O dangling bond (backed by one Si) near the interface of amorphous SiO2 on monolayer MoS2, 0.5 Å into the a-SiO2 from interface 1
functional: HISS
remark: one site in one model; includes a wider rearrangement of the stack; not converged with the cell's size; the same calculation in HSE06 missed its lab check
transition level above valence band of monolayer MoS2 (+1/-1): 1.02 eV

reaction Ru(Me-amd)2(CO)2* + O* → Ru(Me-amd)(CO)2* + CH3NC(CH3)(O)NCH3* on Ru(0001), Me-amd: N,N'-dimethylacetamidinate
functional: RPBE//rev-vdW-DF2
remark: this method puts whole depositions too far uphill
reaction energy (each species adsorbed separately): -0.02 eV